Simulation summary

formula  symmetry  case  method  remark  result
zircon (ZrSiO4)  -  oxygen-site fluorine paired with silicon-site aluminum, charge -1, spin 1/2, about Cs symmetry, nucleus: F with 1 Al at 1.74 Å and 2 Zr at 2.25 to 2.36 Å, part of the defect, 2.25 Å from the atom with the most spin  HSE06  in a test radical the isotropic part was over 25% off the all-electron value  ¹⁹F isotropic hyperfine interaction A_iso -10.7 MHz; ¹⁹F axial hyperfine parameter (A∥ − a_iso)/2 19.1 MHz
InGaZnO4:Ge (R3m, 11.1% substitution on the Zn site, [Ge] = 1.4×10²¹ cm⁻³)  -  Ga and Zn ordered into separate layers, periodic C1h impurity centers in the neutral charge state, lattice vectors from r2SCAN before doping, SOC off  LAK on r²SCAN geometries  the same calculation in HSE06 missed its lab check  c-axis optical effective mass of the undoped host at the same electron density in the rigid-band approximation 0.957 m_0; in-plane (⊥ c) electron optical mass for the rigid-band host at equal carrier concentration 0.535 m_0
bare Pt(111) surface  -  ordered monolayer of the sulfonic acid C8H18O3S (R-SO3H → RSO3* + ½ H2, R = octyl)  optB88-vdW on rev-vdW-DF2 geometries  not checked against measurements; a small difference, which magnifies errors; at one density or more, includes a rearrangement of the surface  differential reaction energy per molecule from 3.75 to 4.28 molecules/nm² (negative = favorable) -2.1 eV; differential reaction energy per molecule from 4.28 to 5.00 molecules/nm² (negative = favorable) -0.8 eV
amorphous InGaZnO_x (In/Ga/Zn molar ratio 1/1/4)  -  O atom (bonded to 1 In, 1 Ga and 2 Zn; 2.93 Å from the defect) at an O vacancy (charge +2; the missing O was bonded to 1 In, 1 Ga and 2 Zn; nearest metals Zn at 2.6 Å, In at 2.6 Å, Ga at 2.7 Å, Zn at 2.8 Å and Ga at 3.2 Å)  r2SCAN  not checked against measurements; a learned potential made the glass; without the cell's charged background, about 0.2 eV higher per unit of positive charge; with the core hole its sign may differ  O 1s BE shift (initial state only) vs. mean O BE of the defect-free film 0.30 eV; initial-state contribution to the O 1s binding energy shift, referenced to the same atom with no defect present 0.00 eV
bond scission in MoOBr* yielding MoBr* + O* on hexagonal MoSi2(10-11) terminated by Si atoms  -  -  harmonic transition-state theory on RPBE//rev-vdW-DF2  -  200 °C forward rate constant, log10(k/s⁻¹) 11.6; 300 °C forward rate constant, log10(k/s⁻¹) 11.8; 400 °C forward rate constant, log10(k/s⁻¹) 12.0; log10 of the reverse rate constant in s⁻¹ at 300 °C, per site at unit coverages 8.4
baddeleyite (ZrO2)  -  zirconium-site tantalum paired with oxygen-site carbon, charge 0, spin 1/2, on the O site with 4 Zr at a mean 2.21 Å, about C1 symmetry, nucleus: C with 1 Ta at 2.04 Å and 3 Zr at 2.25 to 2.35 Å, part of the defect and with the most spin  HSE06  this charge is never the stable one  ¹³C Fermi contact term a 29.5 MHz; dipolar ¹³C hyperfine coupling constant T (A∥ = a_iso + 2T) 57.3 MHz; atomic spin population (Voronoi partitioning) 0.692 electrons; spin-up minus spin-down s occupation in the atom's PAW sphere 0.016 electrons; p-orbital spin population in the atom's PAW sphere 0.336 electrons
substitutional Cl at the O site in a-InGaZnO with In:Ga:Zn = 3:2:1  -  in place of an O atom that was bonded to two Ga (1.88, 1.89 Å) and two In (2.25, 2.29 Å)  r2SCAN  a learned potential made the glass; not checked against measurements; one site in one model; one of its charges may have a lower form; includes a lasting rearrangement of the glass  (+/−) defect level below the bottom of the conduction band -0.74 eV
Si(OH)F2–OSiH3 + H2O (aqueous Si–O cleavage, SiO2 cluster model)  -  associative pathway in pure water, 6 extra explicit H2O  ωB97M-V/SMD//B3LYP-D4  this method missed its lab check  ΔG of the product complex vs. separated reactants (25 °C) 18.5 kJ/mol
substitutional F at the O site in a-InGaZnO with In:Ga:Zn = 4:1:1  -  O site originally coordinated by four In atoms at 2.12, 2.15, 2.17 and 2.20 Å  DD-PBE0  a learned potential made the glass; not checked against measurements; one site in one model  Fermi level, counted upwards from the conduction band minimum, at which the ion takes two electrons and parts into a neutral O vacancy and a distant ion (charge +1) 0.63 eV
pristine α-Al2O3(0001)  -  C atom (bonded to H and C, and to Al of the surface) of intact adsorbed C2H2, adsorbed at a surface density of 0.73 × 10¹⁴ per cm²  PBEsol ΔSCF on r²SCAN+rVV10 geometries  not checked against measurements  C 1s core-level shift with respect to C bound to H and another C in gaseous C2H2 -3.33 eV
amorphous Ga-Zn mixed oxide with a molar Ga-to-Zn ratio of 2:1  -  O atom (bonded to 2 Ga and 2 Zn; 2.84 Å from the defect) at an O vacancy (charge 0; the missing O was bonded to 3 Ga; nearest metals Ga at 1.5 Å, Ga at 1.9 Å, Ga at 2.2 Å, Ga at 3.1 Å and Zn at 3.4 Å)  LAK on r²SCAN geometries  such values missed their lab check; a learned potential made the glass; includes a lasting rearrangement of the glass  oxygen-17 quadrupolar coupling C_Q 2.82 MHz
InN (P63mc) with Te on 6.25% of the N sites (2.0×10²¹ cm⁻³)  -  periodic array of neutral dopants, at the undoped r2SCAN lattice, no spin-orbit coupling  LAK on r²SCAN geometries  the same calculation in HSE06 missed its lab check  optical band gap widening of the undoped host with the same number of electrons in the rigid-band model 2.276 eV; optical effective mass of the undoped host in the rigid-band approximation at the same electron concentration 0.556 m_0; ħω_p (unscreened, undoped host in the RBA, equal electron density) 2.23 eV
Ba-doped polar orthorhombic Hf0.5Zr0.5O2 (Pca2₁) with Ba on 3.12% of cation sites and charge-compensating vacancies on 1.56% of O sites  -  film constrained in plane to the (001) net of the polar phase, biaxially strained by +1%, own lowest-energy orientation, alloy modeled by one Zr16Hf15BaO63 SQS  r²SCAN+rVV10  -  mean Ba charge state from Bader partitioning, positive for electron loss 1.53 e; mean Hf charge state from Bader partitioning, positive for electron loss 2.73 e; mean Zr charge state from Bader partitioning, positive for electron loss 2.68 e; mean O charge state from Bader partitioning, positive for electron loss -1.35 e
ZnTe  -  tellurium-site hydrogen, charge state +1, H relaxed off-center, resembling an interstitial–vacancy pair  HSE06 (partly with r²SCAN force constants) + T-matrix  not checked against measurements; the defect's scattering is probably a little low; a charged defect's resonance can depend on the cell's size  lowest resonant phonon-scattering frequency, sharp or broad, from the scattering phase shifts 2.5 THz
regular Si-Si bond + N near the SiO2/Si(001) interface (model 3)  -  1.6 Å on the silicon side of interface no. 1  HSE06  one site in one model; the defect moves or rebonds away from this site; not checked against measurements  energy released on binding a free N atom, with the defect in charge state +1 both before and after 7.89 eV; energy gained on binding a free nitrogen atom when the Fermi level lies at the valence band maximum of silicon 6.89 eV; dissociation energy to release a free N atom with the Fermi level at midgap of Si (positive if bound) 6.32 eV
dissociation of adsorbed SiH2Cl2 into adsorbed SiH2Cl and Cl on the Si-terminated C54-TiSi2(111) surface precovered with 4.4 CH3CH(CH3)O/nm²  -  slab area 1.36 × 10⁻¹⁴ cm² per cell  r²SCAN+rVV10//rev-vdW-DF2  not checked against measurements; the surface itself rearranges; the layer rearranges into a lower form than its reference; an adsorbed state may be short-lived; the layer rearranges into a higher form than its reference, and a lower one may exist; the layer has a lower arrangement that the search missed; the search may have missed a lower arrangement of the layer  reaction energy for separately adsorbed reactants and products 0.61 eV
unsupported (100) nanosheet comprising 4 cationic layers of orthorhombic Pca21-Hf0.5Zr0.5O2  -  spontaneous polarization along c, Hf/Zr/Hf/Zr plane sequence, top and bottom surfaces each with 2 H2O added per 26 Å²  HSE06 on r²SCAN+rVV10 geometries  not checked against measurements; sensitive to the arrangement of H  vacuum level difference between the polar faces (positive minus negative) -0.26 eV
the aqueous cleavage of the Si-Ge bond of Si(GeH3)(SiH3)(OH)-GeH3 (a cluster model of SiGe) by OH⁻  -  3 further explicit waters, etchant at 1 mol/L, associative path  ωB97M-V/C-PCM//B3LYP-D4  this method missed its lab check; the change with temperature is unreliable; ωB97M-V's barriers for Ge and SiGe are far above those from measured etch rates  log10 k (Eyring, per bond, k in s⁻¹, 80 °C, 1 M etchant) 5.4
bixbyite In2O3  Ia-3  Mg on In's site next to W on In's site, in its lowest form at each charge  HSE06  not checked against measurements  ΔEf (q = +2, EF = E_VBM) at a hydrostatic volume change ΔV/V0 = -1.5% -94 meV; ΔEf (q = +2, EF = E_VBM) at a hydrostatic volume change ΔV/V0 = +1.5% 82 meV; strain-induced change in formation energy of the defect in charge state +2 with the Fermi level at the valence band maximum, most favourable orientation, (001) biaxial strain of -2% -101 meV; strain-induced change in formation energy of the defect in charge state +2 with the Fermi level at the valence band maximum, most favourable orientation, (001) biaxial strain of +2% 134 meV; ΔE_form (-1% strain, uniaxial stress ∥ [110], q = +2, EF at VBM, most stable orientation) -19 meV; ΔE_form (+1% strain, uniaxial stress ∥ [110], q = +2, EF at VBM, most stable orientation) 12 meV
one-SH-one-H-per-dimer Ge(100)-(2×1) with all SH on the same side of the row  -  etch step (*Ge)2(*GeH)Ge(SH) + H2O(g) + H2O(g) → (*Ge)2Ge(OH)(SH) + *GeH2 + H2O(g) (H2O breaking the Ge-Ge dimer bond, with a second H2O as the proton's relay), site Ge starting with bonds to S at 2.26 Å and to Ge at 2.45, 2.46, 2.50 Å, 1.28 nm² cell  HSE06-D3(BJ)//r²SCAN+rVV10  r2SCAN+rVV10 missed its lab check on barriers  forward activation barrier starting from the adsorbed reactant 1.50 eV; energy of the TS referenced to the separated reactants 0.53 eV; transition-state energy relative to the adsorbed products 0.81 eV; effective activation energy Ea,eff (largest uphill climb from any state to a later one, desorption included) 1.50 eV
hydroxylated α-cristobalite SiO2(101) (single silanols, 4.9 OH/nm²)  -  band of the antisymmetric deformation of CH3 bonded to C (8 modes per cell) at the reacting site after the step O-SiMe3* + [AlMe2(OiPr)]2 → O-Al2Me3(OiPr)2* + SiMe4 (earlier: SiMe3(NMe2) binds at O-H and loses NMe2 as HNMe2), computational cell 1.6 nm² in area  r²SCAN+rVV10  such values missed their lab check in r2SCAN+rVV10; the product may have lower forms  ω_harm (lowest mode of the band) 1468 cm⁻¹; harmonic vibrational frequency of the band's highest mode 1497 cm⁻¹
gas-phase electron-impact dissociative ionization BH2(NiPr2) + e⁻ → H⁺ + BH(NiPr2) + 2e⁻  -  -  B2GP-PLYP-D3(BJ)//ωB97X-D3(BJ)  not checked against measurements  thermodynamic threshold energy at 0 K 18.00 eV
Ni3Si  Pm-3m, No. 221  chlorine diffusing interstitially, p(Cl2) = 1 bar, dilute-solution approximation, compound formation neglected  RPBE + harmonic transition-state theory on rescaled r²SCAN geometries and vibrations  not checked against measurements; the small cell strains the interstitial, raising its energy; the small cell strains the saddle, raising its energy; reaching this path from the most stable site may cost more  log10 permeability in atoms/(m·s) at 100 °C -67.6; log10 permeability in atoms/(m·s) at 400 °C -29.6; log10 permeability in atoms/(m·s) at 800 °C -12.0
Zn at the bcc Mo Σ11 (113)[1-10] symmetric tilt boundary  -  substitutional at the most compressed Mo site, one solute per 0.99 nm²  r2SCAN  this method missed its lab check  segregation energy ΔE_seg from a bulk Mo substitutional site (negative if bound) -0.72 eV